Calculated properties

r2SCAN gives the point defect S_O in HZO (HfZrO4) [Pc, monoclinic] (on the O site with 2 Hf + 1 Zr neighbours at a mean 2.11 Å, net spin 0 μB at charge +2 and 1 μB at charge +1, in a metastable form at charge +1) (remark: one charge is never the lowest (negative U)) a configuration-coordinate difference ΔQ between the q = +2 and q = +1 equilibrium geometries of 6.08 amu^½ Å and a maximum displacement of any atom between the q = +2 and q = +1 geometries of 0.70 Å.
HSE06+D3(BJ) gives an O DB with two Hf back bonds near the amorphous HfO2/monolayer MoS2 interface (1.2 Å into the amorphous HfO2 from interface 1) (remark: one site in one model; a metastable level; this method missed its lab check; includes rebonding) a configuration-coordinate difference ΔQ between the +1 and 0 charge states of 8.8 amu^½ Å.
HSE06 predicts that F on O's site next to W on In's site in InGaZnO4 [P2/m] (with its cations ordered, on the In site with 6 O neighbours at a mean 2.19 Å and the O site with 1 Ga + 3 In neighbours at a mean 2.15 Å, net spin 1 μB at charge +3 and 2 μB at charge +2) (remark: the pair isn't bound at some charges) has a configuration-coordinate difference ΔQ between the q = +3 and q = +2 equilibrium geometries of 4.18 amu^½ Å and a maximum displacement of any atom between the q = +3 and q = +2 geometries of 0.38 Å.
HSE06 gives the (Si_C–F_i) defect complex in 4H-silicon carbide [P6_3mc, hexagonal] (on the quasi-cubic site of C, net spin 1 μB at charge +2 and 0 μB at charge +1, in a metastable form at charge +2) (remark: one charge is never the lowest (negative U)) a configuration-coordinate difference ΔQ between the q = +2 and q = +1 equilibrium geometries of 1.30 amu^½ Å and a maximum displacement of any atom between the q = +2 and q = +1 geometries of 0.18 Å.
r2SCAN predicts that the point defect Se_O in monoclinic zirconia [P2_1/c, monoclinic] (on the O site with 3 Zr neighbours at a mean 2.09 Å, net spin 0 μB at charge +8 and 1 μB at charge +7) (remark: it has rearranged away from the named sites; one charge is never the lowest (negative U); an unsure charge correction) has a configuration-coordinate difference ΔQ between the q = +8 and q = +7 equilibrium geometries of 4.93 amu^½ Å and a maximum displacement of any atom between the q = +8 and q = +7 geometries of 0.53 Å.
r2SCAN predicts that the point defect Ag_Ga in 3C-gallium phosphide (net spin 1 μB at charge -1 and 0 μB at charge -2) has a configuration-coordinate difference ΔQ between the q = -1 and q = -2 equilibrium geometries of 1.59 amu^½ Å and a maximum displacement of any atom between the q = -1 and q = -2 geometries of 0.06 Å.
r2SCAN gives P on Si's site next to P on Si's site in α-quartz SiO2 [P3221] (net spin 1 μB at charge -1 and 0 μB at charge -2, in a metastable form at charge -1) (remark: one charge is never the lowest (negative U)) a configuration-coordinate difference ΔQ between the q = -1 and q = -2 equilibrium geometries of 8.76 amu^½ Å and a maximum displacement of any atom between the q = -1 and q = -2 geometries of 0.92 Å.
r2SCAN predicts that N on B's site in BN [F-43m] (net spin 0 μB at charge +2 and 1 μB at charge +1) has a configuration-coordinate difference ΔQ between the q = +2 and q = +1 equilibrium geometries of 1.66 amu^½ Å and a maximum displacement of any atom between the q = +2 and q = +1 geometries of 0.29 Å.
r2SCAN predicts that Ca on Al's site next to a vacancy of Al in wurtzite AlN [P63mc] (net spin 1 μB at charge -1 and 2 μB at charge -2, in a metastable form at charge -1) (remark: may be a broken-symmetry spin state; the pair isn't bound at some charges) has a configuration-coordinate difference ΔQ between the q = -1 and q = -2 equilibrium geometries of 1.21 amu^½ Å and a maximum displacement of any atom between the q = -1 and q = -2 geometries of 0.10 Å.
HISS gives the point defect Ni_Ti in antiferrodistortive strontium titanate (net spin 1 μB at charge -1 and 2 μB at charge -2) (remark: one charge is never the lowest (negative U); depends on the cell's size; may include a distortion of the host itself) a configuration-coordinate difference ΔQ between the q = -1 and q = -2 equilibrium geometries of 2.71 amu^½ Å and a maximum displacement of any atom between the q = -1 and q = -2 geometries of 0.17 Å.
HISS gives the (La_Hf–Cu_i) defect complex in monoclinic hafnium oxide [P2_1/c, monoclinic] (net spin 0 μB at charge 0 and 1 μB at charge -1, in a metastable form at charge 0) (remark: one charge is never the lowest (negative U)) a configuration-coordinate difference ΔQ between the q = 0 and q = -1 equilibrium geometries of 3.00 amu^½ Å and a maximum displacement of any atom between the q = 0 and q = -1 geometries of 0.22 Å.
HSE06+D3(BJ) gives an O vacancy near the interface of amorphous SiO2 on one-layer MoS2 (6.1 Å into the amorphous SiO2 from interface 1, at a site bonded to 2 Si) (remark: one site in one model; this method missed its lab check; includes rebonding) a configuration-coordinate difference ΔQ between the +2 and 0 charge states of 26.2 amu^½ Å.
HSE06 gives the (Mg_Ga–V_Ga) defect complex in wurtzite gallium nitride [P6_3mc, hexagonal] (net spin 0 μB at charge 0 and 1 μB at charge -1, in a metastable form at charge -1) a configuration-coordinate difference ΔQ between the q = 0 and q = -1 equilibrium geometries of 2.26 amu^½ Å and a maximum displacement of any atom between the q = 0 and q = -1 geometries of 0.17 Å.
HSE06 predicts that the point defect Ru_Ti in rutile titanium dioxide (net spin 1 μB at charge +3 and 2 μB at charge +2) (remark: depends on the cell's size) has a configuration-coordinate difference ΔQ between the q = +3 and q = +2 equilibrium geometries of 2.00 amu^½ Å and a maximum displacement of any atom between the q = +3 and q = +2 geometries of 0.11 Å.
HSE06 gives interstitial oxygen near the interfaces of a HfO2/SiO2 bilayer dielectric on Si(001) (0.6 Å into the Si from interface 1, the upper (001) face of Si against SiO2, bonded to 2 Si at charge 0, bonded to 2 Si at charge -2) (remark: one site in one model; one charge is only metastable; its rebonding leaves an atom further out short of a bond; the defect moves or rebonds away from this site; not converged with the cell's size; its depth differs with its charge; this method missed its lab check; includes rebonding) a configuration-coordinate difference ΔQ between the 0 and -2 charge states of 14.5 amu^½ Å.
r2SCAN gives the point defect S_O in rutile tin dioxide [P4_2/mnm, tetragonal] (net spin 0 μB at charge +2 and 1 μB at charge +1, in a metastable form at charge +2) (remark: one charge is never the lowest (negative U)) a configuration-coordinate difference ΔQ between the q = +2 and q = +1 equilibrium geometries of 7.11 amu^½ Å and a maximum displacement of any atom between the q = +2 and q = +1 geometries of 0.70 Å.
HSE06 gives O vacancy near the amorphous La2O3/amorphous HfO2 interface (1.3 Å into the amorphous HfO2 from interface 1, at a site bonded to 3 Hf + 1 La) (remark: one site in one model; the glass itself may hold the carrier; not converged with the cell's size; this method missed its lab check; includes rebonding) a configuration-coordinate difference ΔQ between the 0 and -2 charge states of 19.9 amu^½ Å.
HSE06 gives interstitial O near the β-Ga2O3(-201)/a-Al2O3 interface (0.7 Å into the β-Ga2O3 from interface 1, bonded to 1 Al + 1 Ga + 1 O at charge +1, bonded to 3 Al at charge -2) (remark: one site in one model; the defect moves or rebonds away from this site; its depth differs with its charge; this method missed its lab check; includes rebonding) a configuration-coordinate difference ΔQ between the 0 and -2 charge states of 18.5 amu^½ Å.
HISS predicts that the point defect La_Al in alpha-alumina (net spin 1 μB at charge +1 and 0 μB at charge 0) has a configuration-coordinate difference ΔQ between the q = +1 and q = 0 equilibrium geometries of 2.19 amu^½ Å and a maximum displacement of any atom between the q = +1 and q = 0 geometries of 0.21 Å.
r2SCAN predicts that the point defect Sn_Y in cubic yttrium oxide [Ia-3, cubic] (on the Y site with 6 O neighbours at a mean 2.28 Å, net spin 1 μB at charge 0 and 0 μB at charge -1) (remark: one charge is never the lowest (negative U)) has a configuration-coordinate difference ΔQ between the q = 0 and q = -1 equilibrium geometries of 3.27 amu^½ Å and a maximum displacement of any atom between the q = 0 and q = -1 geometries of 0.36 Å.
HISS gives the point defect Mo_In in ZB indium phosphide (net spin 2 μB at charge +1 and 1 μB at charge 0) a configuration-coordinate difference ΔQ between the q = +1 and q = 0 equilibrium geometries of 1.40 amu^½ Å and a maximum displacement of any atom between the q = +1 and q = 0 geometries of 0.04 Å.
HSE06 gives C on O's site in hexagonal La2O3 [P-3m1] (net spin 1 μB at charge +5 and 0 μB at charge +4, in a metastable form at charge +4) (remark: one charge is never the lowest (negative U); an unsure charge correction) a configuration-coordinate difference ΔQ between the q = +5 and q = +4 equilibrium geometries of 2.78 amu^½ Å and a maximum displacement of any atom between the q = +5 and q = +4 geometries of 0.24 Å.
HSE06 predicts that a Si vacancy near the Al2O3/Si(001) interface (3.0 Å into the Si from interface 2, the lower (001) face of Si against Al2O3, at a site bonded to 4 Si) (remark: one site in one model; one charge is only metastable; includes a wider rearrangement of the stack; not converged with the cell's size; an unsure charge correction; this method missed its lab check; includes rebonding) has a configuration-coordinate difference ΔQ between the -2 and -4 charge states of 9.0 amu^½ Å.
r2SCAN predicts that the point defect Fe_B in zinc-blende boron arsenide (net spin 5 μB at charge 0 and 4 μB at charge -1) (remark: the spin is unsure) has a configuration-coordinate difference ΔQ between the q = 0 and q = -1 equilibrium geometries of 0.64 amu^½ Å and a maximum displacement of any atom between the q = 0 and q = -1 geometries of 0.03 Å.
r2SCAN predicts that the point defect Te_i in zinc-blende cadmium telluride [F-43m, cubic] (net spin 0 μB at charge +2 and 1 μB at charge +1) (remark: the same atoms are lower as another defect; one charge would lose its carrier to a band) has a configuration-coordinate difference ΔQ between the q = +2 and q = +1 equilibrium geometries of 18.78 amu^½ Å and a maximum displacement of any atom between the q = +2 and q = +1 geometries of 1.32 Å.
r2SCAN predicts that the point defect Mg_In in cubic indium oxide (on the In site with 6 O neighbours at a mean 2.19 Å, net spin 1 μB at charge 0 and 0 μB at charge -1, in a metastable form at charge -1) (remark: the same atoms are lower as another defect) has a configuration-coordinate difference ΔQ between the q = 0 and q = -1 equilibrium geometries of 1.99 amu^½ Å and a maximum displacement of any atom between the q = 0 and q = -1 geometries of 0.17 Å.
HISS gives the (B_Si–Si_N) defect complex in beta-silicon nitride (on the N site with 3 Si neighbours at a mean 1.74 Å, net spin 1 μB at charge -1 and 0 μB at charge -2, in a metastable form at charge -1) (remark: one charge is never the lowest (negative U); the same atoms are lower as another defect) a configuration-coordinate difference ΔQ between the q = -1 and q = -2 equilibrium geometries of 2.55 amu^½ Å and a maximum displacement of any atom between the q = -1 and q = -2 geometries of 0.41 Å.
HSE06 predicts that interstitial Zn near the interface of amorphous SiO2 on amorphous InGaZnO4 (model 2) (0.7 Å into the amorphous SiO2 from interface 1, bonded to 4 O at charge +2, bonded to 4 O at charge 0) (remark: one site in one model; one charge is only metastable; includes a wider rearrangement of the stack; this method missed its lab check; includes rebonding) has a configuration-coordinate difference ΔQ between the +2 and 0 charge states of 22.5 amu^½ Å.
HSE06 predicts that an O vacancy near the interface of SiO2 on a Si0.75Ge0.25(110) layer strained to the Si lattice (0.3 Å into the amorphous SiO2 from interface 1, at a site bonded to 2 Si) (remark: one site in one model; one charge is only metastable; includes a wider rearrangement of the stack; this method missed its lab check; includes rebonding) has a configuration-coordinate difference ΔQ between the 0 and -2 charge states of 15.8 amu^½ Å.
HSE06 gives Zn on Hf's site near the interface of amorphous HfO2 on amorphous InGaZn4O7 (2.5 Å into the amorphous HfO2 from interface 1, at a site bonded to 7 O) (remark: one site in one model; involves a charge at which the stack's own anions bond to each other; not converged with the cell's size; this method missed its lab check; includes rebonding) a configuration-coordinate difference ΔQ between the +2 and -2 charge states of 24.7 amu^½ Å.
HISS predicts that the point defect Fe_Al in rhombohedral perovskite lanthanum aluminate (net spin 5 μB at charge 0 and 4 μB at charge -1) has a configuration-coordinate difference ΔQ between the q = 0 and q = -1 equilibrium geometries of 1.97 amu^½ Å and a maximum displacement of any atom between the q = 0 and q = -1 geometries of 0.09 Å.
HSE06 predicts that B on Si's site next to a vacancy of Si in zinc-blende SiGe [F-43m] (an ordered alloy, net spin 1 μB at charge 0 and 2 μB at charge -1) (remark: the spin is unsure) has a configuration-coordinate difference ΔQ between the q = 0 and q = -1 equilibrium geometries of 3.17 amu^½ Å and a maximum displacement of any atom between the q = 0 and q = -1 geometries of 0.17 Å.